First-principles data

- non-crystalline InGaZnO4 formed by cooling at 3 kelvin per picosecond, O atom (bonded to 3 In and 1 Ga; 3.81 Å from the defect) at an O vacancy holding one H (charge -1; as H on metal; the missing O was bonded to 3 Ga; nearest metals Ga at 1.9 Å, Ga at 2.4 Å, Ga at 2.5 Å, Ga at 2.7 Å and Zn at 3.4 Å): r²SCAN (remark: such values missed their lab check; a learned potential made the glass; it may ionize in a larger cell; metals trap two of the electrons, and in HSE06 such forms are almost never as stable as charge +1; the sign means little, as η is near 1) ¹⁷O NMR quadrupolar coupling parameter C_Q -2.91 MHz, EFG tensor asymmetry 0.94
- amorphous multicomponent oxide with In, Ga and Zn cations in a mole ratio of 5:1:3, O atom (bonded to 3 In at 2.07 to 2.16 Å), defect-free, quenched sample 2: r²SCAN (remark: such values missed their lab check; a learned potential made the glass) ¹⁷O NMR quadrupolar coupling parameter C_Q 4.09 MHz, EFG tensor asymmetry 0.46
- amorphous In-Ga-Zn oxide (In:Ga:Zn = 1:1:2), O atom (bonded to 1 In, 2 Ga and 1 Zn; 3.56 Å from the defect) at interstitial H (charge +1; as a hydroxyl; nearest metals Ga at 2.4 Å, Zn at 2.5 Å, Ga at 3.2 Å, In at 3.3 Å and In at 3.6 Å): HSE06 on r²SCAN geometries (remark: such values missed their lab check; a learned potential made the glass) ¹⁷O NMR quadrupolar coupling parameter C_Q 2.32 MHz
- amorphous In-Ga-O with In:Ga = 3:1, O atom (bonded to 2 In and 1 Ga; to 3 In and 1 Ga without the defect; 3.07 Å from the defect) at an O vacancy holding one H (charge -1; as H on metal; the missing O was bonded to 2 In and 1 Ga; nearest metals In at 2.0 Å, In at 2.0 Å, In at 3.4 Å, In at 3.4 Å and In at 3.5 Å): r²SCAN (remark: such values missed their lab check; a learned potential made the glass; metals trap two of the electrons, and in HSE06 such forms are almost never as stable as charge +1) ¹⁷O NMR quadrupolar coupling parameter C_Q 4.12 MHz, EFG tensor asymmetry 0.47
- amorphous In-Ga-Zn oxide (In:Ga:Zn = 2:1:1), O atom (bonded to 3 In and 1 Ga; 2.87 Å from the defect) at an O vacancy holding two H (charge 0; as two H on metals; the missing O was bonded to 4 In; nearest metals In at 1.9 Å, In at 2.4 Å, In at 2.6 Å, In at 3.5 Å and In at 3.6 Å): HSE06 on r²SCAN geometries (remark: such values missed their lab check; a learned potential made the glass; includes a lasting rearrangement of the glass) ¹⁷O NMR quadrupolar coupling parameter C_Q 4.05 MHz
- amorphous In-Ga-Zn oxide (In:Ga:Zn = 5:1:6), O atom (bonded to 2 In and 2 Zn at 2.00 to 2.19 Å), defect-free, quenched sample 2: LAK on r²SCAN geometries (remark: such values missed their lab check; a learned potential made the glass; the sign means little, as η is near 1) ¹⁷O NMR quadrupolar coupling parameter C_Q 3.05 MHz
- amorphous Ga-Zn-O with Ga:Zn = 1:1, O atom (bonded to 1 Ga and 3 Zn; 3.50 Å from the defect) at an O vacancy (charge +2; the missing O was bonded to 1 Ga and 3 Zn; nearest metals Zn at 2.0 Å, Zn at 2.3 Å, Zn at 2.5 Å, Ga at 3.2 Å and Ga at 3.2 Å): HSE06 on r²SCAN geometries (remark: such values missed their lab check; a learned potential made the glass; includes a lasting rearrangement of the glass; the sign means little, as η is near 1) ¹⁷O NMR quadrupolar coupling parameter C_Q 1.23 MHz
- amorphous multicomponent oxide with In, Ga and Zn cations in a mole ratio of 2:3:1, O atom (bonded to 3 Ga; 2.78 Å from the defect) at interstitial H (charge +1; as a hydroxyl; nearest metals Ga at 2.4 Å, Zn at 2.8 Å, In at 2.8 Å, In at 3.4 Å and In at 3.5 Å): LAK on r²SCAN geometries (remark: such values missed their lab check; a learned potential made the glass) ¹⁷O NMR quadrupolar coupling parameter C_Q 5.09 MHz
- amorphous In-Zn-O with In:Zn = 1:2, O atom (bonded to 1 In and 3 Zn; 3.94 Å from the defect) at interstitial H (charge -1; as a hydroxyl; nearest metals Zn at 2.5 Å, Zn at 2.5 Å, Zn at 2.6 Å, Zn at 2.6 Å and In at 2.7 Å): r²SCAN (remark: such values missed their lab check; a learned potential made the glass; it may ionize in a larger cell; metals trap two of the electrons, and in HSE06 such forms are almost never as stable as charge +1; the sign means little, as η is near 1) ¹⁷O NMR quadrupolar coupling parameter C_Q -2.27 MHz, EFG tensor asymmetry 0.96
- amorphous In-Ga-Zn oxide (In:Ga:Zn = 2:1:2), O atom (bonded to 2 Ga and 1 Zn; 2.79 Å from the defect) at an O vacancy holding one H (charge -1; as H on metal; the missing O was bonded to 1 In, 1 Ga and 2 Zn; nearest metals Ga at 1.5 Å, In at 1.9 Å, Zn at 2.2 Å, In at 3.0 Å and In at 3.6 Å): HSE06 on r²SCAN geometries (remark: such values missed their lab check; a learned potential made the glass; metals trap two of the electrons, and in HSE06 such forms are almost never as stable as charge +1) ¹⁷O NMR quadrupolar coupling parameter C_Q 5.17 MHz
- amorphous Ga-Zn oxide (Ga:Zn = 5:1), O atom (bonded to 3 Ga at 1.81 to 2.18 Å), defect-free, quenched sample 2: r²SCAN (remark: such values missed their lab check; a learned potential made the glass) ¹⁷O NMR quadrupolar coupling parameter C_Q -4.72 MHz, EFG tensor asymmetry 0.55
- amorphous In-Ga-O with In:Ga = 1:1, O atom (bonded to 1 In and 2 Ga; 2.67 Å from the defect) at an O vacancy holding two H (charge +2; as one H on metal and a hydroxyl; the missing O was bonded to 1 In and 2 Ga; nearest metals Ga at 1.8 Å, Ga at 1.9 Å, In at 2.4 Å, Ga at 3.4 Å and In at 3.8 Å): r²SCAN (remark: such values missed their lab check; a learned potential made the glass) ¹⁷O NMR quadrupolar coupling parameter C_Q 5.96 MHz, EFG tensor asymmetry 0.28
- amorphous In2O3, O atom (bonded to 5 In at 2.10 to 2.64 Å), defect-free, quenched sample 2: r²SCAN (remark: such values missed their lab check; a learned potential made the glass) ¹⁷O NMR quadrupolar coupling parameter C_Q 1.78 MHz, EFG tensor asymmetry 0.82
- amorphous multicomponent oxide with In, Ga and Zn cations in a mole ratio of 3:1:1, O atom (bonded to 3 In and 1 Zn; 2.93 Å from the defect) at an O vacancy holding two H (charge 0; as two H on metals; the missing O was bonded to 3 In and 1 Ga; nearest metals Ga at 1.8 Å, In at 2.3 Å, In at 2.7 Å, In at 2.7 Å and In at 3.4 Å): r²SCAN (remark: such values missed their lab check; a learned potential made the glass) ¹⁷O NMR quadrupolar coupling parameter C_Q 1.84 MHz, EFG tensor asymmetry 0.24
- amorphous multicomponent oxide with In, Ga and Zn cations in a mole ratio of 1:2:1, O atom (bonded to 1 In, 1 Ga and 2 Zn; 3.87 Å from the defect) at interstitial H (charge -1; as H on metal; nearest metals Ga at 1.6 Å, Zn at 2.1 Å, Ga at 2.7 Å, Ga at 3.1 Å and Ga at 3.2 Å): HSE06 on r²SCAN geometries (remark: such values missed their lab check; a learned potential made the glass; usually not the lowest form at this charge; includes a lasting rearrangement of the glass) ¹⁷O NMR quadrupolar coupling parameter C_Q -2.72 MHz
- amorphous In-Zn-O with In:Zn = 1:3, O atom (bonded to 4 Zn; 2.58 Å from the defect) at an O vacancy holding one H (charge +1; as H on metal; the missing O was bonded to 1 In and 3 Zn; nearest metals Zn at 1.9 Å, In at 2.1 Å, Zn at 2.3 Å, Zn at 2.8 Å and Zn at 3.2 Å): HSE06 on r²SCAN geometries (remark: such values missed their lab check; a learned potential made the glass) ¹⁷O NMR quadrupolar coupling parameter C_Q -2.02 MHz
- amorphous Ga-Zn oxide (Ga:Zn = 1:2), O atom (neighbours Zn at 1.92 Å (which has 4 O), Zn at 1.99 Å (3 O), Zn at 1.99 Å (5 O), Zn at 2.04 Å (4 O); 2.59 Å from the defect) at interstitial H (charge -1; as H on metal; nearest metals Zn at 1.7 Å, Zn at 1.7 Å, Zn at 2.6 Å, Ga at 2.6 Å and Zn at 3.4 Å): HSE06 on r²SCAN geometries (remark: such values missed their lab check; a learned potential made the glass; usually not the lowest form at this charge) ¹⁷O NMR quadrupolar coupling parameter C_Q 3.03 MHz, EFG tensor asymmetry 0.40
- Ga2O3 in the amorphous phase, O atom (bonded to 4 Ga; 3.84 Å from the defect) at interstitial H (charge +1; as a hydroxyl; nearest metals Ga at 2.2 Å, Ga at 2.3 Å, Ga at 2.6 Å, Ga at 2.9 Å and Ga at 2.9 Å): LAK on r²SCAN geometries (remark: such values missed their lab check; a learned potential made the glass; includes a lasting rearrangement of the glass) ¹⁷O NMR quadrupolar coupling parameter C_Q -2.97 MHz
- amorphous In-Zn-O with In:Zn = 1:5, O atom (bonded to 3 Zn; 2.81 Å from the defect) at an O vacancy (charge +2; the missing O was bonded to 4 Zn; nearest metals Zn at 2.1 Å, Zn at 2.5 Å, Zn at 2.6 Å, Zn at 2.7 Å and Zn at 3.7 Å): r²SCAN (remark: such values missed their lab check; a learned potential made the glass; includes a lasting rearrangement of the glass) ¹⁷O NMR quadrupolar coupling parameter C_Q 2.52 MHz, EFG tensor asymmetry 0.47
- amorphous In-Zn-O with In:Zn = 1:1, O atom (bonded to 2 In and 2 Zn; 3.18 Å from the defect) at an O vacancy holding two H (charge +2; as one H on metal and a hydroxyl; the missing O was bonded to 2 In and 1 Zn; nearest metals Zn at 1.9 Å, In at 2.0 Å, In at 2.3 Å, In at 3.2 Å and In at 3.4 Å): LAK on r²SCAN geometries (remark: such values missed their lab check; a learned potential made the glass) ¹⁷O NMR quadrupolar coupling parameter C_Q -2.14 MHz
- amorphous multicomponent oxide with In, Ga and Zn cations in a mole ratio of 1:3:2, O atom (bonded to 1 In, 1 Ga and 1 Zn; 3.11 Å from the defect) at an O vacancy holding two H (charge +2; as one H on metal and a hydroxyl; the missing O was bonded to 1 In, 1 Ga and 2 Zn; nearest metals Ga at 1.7 Å, Zn at 2.1 Å, Zn at 2.3 Å, In at 2.8 Å and Ga at 3.5 Å): HSE06 on r²SCAN geometries (remark: such values missed their lab check; a learned potential made the glass) ¹⁷O NMR quadrupolar coupling parameter C_Q 5.67 MHz